{"compound": "Sc6PTe3Se2(010)", "space_group": "C2/m", "system": "TeSe termination above 2 Sc", "method": "r2SCAN", "vertical relaxation of surface selenium (negative towards the centre of the slab) [angstrom]": 0.02, "vertical relaxation of surface tellurium (negative towards the centre of the slab) [angstrom]": 0.19}
{"compound": "AlB2-type BaGa2", "space_group": "P6/mmm", "system": "(10-10) surface, ending in half a plane of Ba over Ga", "method": "r2SCAN", "vertical relaxation of surface barium (negative towards the centre of the slab) [angstrom]": -0.06}
{"compound": "Cu3NbTe3Se", "space_group": "R3m", "system": "(11-20) surface, ending in half a plane of Cu2Te2 over CuNbTeSe", "method": "r²SCAN+rVV10", "vertical relaxation of surface copper (negative towards the centre of the slab) [angstrom]": -0.30, "vertical relaxation of surface tellurium (negative towards the centre of the slab) [angstrom]": 0.03}
{"compound": "Ba5Ti2N6(001)", "space_group": "P-1", "system": "Ba termination above Ba and BaN", "method": "r2SCAN", "remark": "The ionisation energy lies outside the usual range, so it may be wrong", "vertical relaxation of surface barium (negative towards the centre of the slab) [angstrom]": -0.18}